K3Ta2AsS11 [Cc, monoclinic] was studied in r2SCAN, where its DOS effective mass md* of the conduction band equals 3.8 m₀, its Nc at 300 K equals 1.9e+20 cm^-3, its energy distance from the lowest conduction band to the next equals 0.00 eV, its effective hole mass equals 10 m₀, its hole density-of-states effective mass equals 7.5 m₀ and its valence-band effective DOS at 300 K equals 5.2e+20 cm^-3.

Within r2SCAN, BaGa2O4 [P63] is found to have a DOS effective mass md* of the conduction band of 0.39 m₀, a Nc at 300 K of 6.1e+18 cm^-3, an energy distance from the lowest conduction band to the next of 1.79 eV, an effective hole mass of 5.9 m₀, a hole density-of-states effective mass of 6.7 m₀ and a valence-band effective DOS at 300 K of 4.3e+20 cm^-3.